DFT results

With PBEsol, we obtain for cubic TiS2 (Fd-3m) (+2.25% shear strain between [110] and [001]) (remark: without LO-TO splitting) a maximum zone-center phonon frequency (no LO-TO splitting) of 380 cm^-1.

Calculations on Cd3Zn2Se4Te (Cm, No. 8) with HISS yield a calculated minimum direct band gap of 1.914 eV.

With optB86b-vdW, we obtain for ZrTiGe2Sb2 (P4mm, No. 99) a formation energy from the elements of -0.55 eV per atom.

Calculations on Ta4Nb4NiPd3 intermetallic (I4mm, No. 107) with PBEsol (remark: without LO-TO splitting) yield a maximum zone-center phonon frequency (no LO-TO splitting) of 252 cm^-1.

Calculations on sodium mercury gallium sulfide (NaHg2GaS4) (I-42m, No. 121) (constrained to the AgHg2GaS4 lattice) with PET-OMat-S (machine-learned potential) yield a lowest zone-centre optic mode frequency (negative when imaginary) of 28.09 cm^-1.

Calculations on CaY2S3O (Cm) with HSE06 yield a volume per atom of 22.9 Å^3/atom.

Calculations on Ba4SrTe5 (I4/mmm) with HSE06 yield a calculated minimum direct band gap of 2.363 eV.

Calculations on B5N3As2 (Imm2, No. 44) with r2SCAN yield a density of 4.689 g/cm^3, an average nearest-neighbor distance of 1.648 Å, an a of 2.926 Å, a b-axis length of 14.78 Å, a c lattice constant of 4.028 Å and an average distance from the As site to its 4 nearest neighbors of 1.994 Å.